Q: What does PBEsol give for a (110)-oriented surface of cubic trichromium silicide (Cr3Si) (Fm-3m) (8.0 Å thin film) (remark: doubtful)?
A: The N(E) within ~0.2 eV of EF is 1.051 states/eV per atom, the spin polarization near the Fermi level is -6.79 % and the maximum site-projected spin moment is 1.564 Bohr magnetons.

Q: What does LDA give for Cr substituting for V in V2CP MAX phase (P63/mmc) (25% Cr)?
A: The N(E) within ~0.4 eV of EF is 0.657 states/eV per atom.